First-principles data

We ran SevenNet-0 (machine-learned potential) on MgY2GeO6 (space group R-3) and found that its bulk modulus is 134 GPa.
When a (11-20) slab of molybdenum chromium carbide (MoCrC) (space group P3m1) (7.3 Å thick layer) is calculated with TASK, the DOS within ~0.2 eV of EF is 0.745 states/eV per atom.